gaseous TiClI, name: chloroiodotitanium
functional: r2SCAN-D4//ωB97X-D3(BJ)
remark: not checked against measurements; a ground state's spin is unsure
electron affinity E(optimized neutral) − E(optimized anion): 1.58 eV